DFT results

4H-SiC, Ti interstitial (Ti_i), 4H polytype, charge +2, spin 1, about C3v symmetry, nucleus: C with 4 Si at 1.88 to 1.89 Å, 4.81 Å from the atom with the most spin, mean of 6 alike; r²SCAN on HSE06 geometries (remark: in a test radical the isotropic part was over 25% off the all-electron value); isotropic ¹³C hyperfine coupling a 2.92 MHz; axial ¹³C hyperfine coupling b (A∥ = a + 2b) 0.29 MHz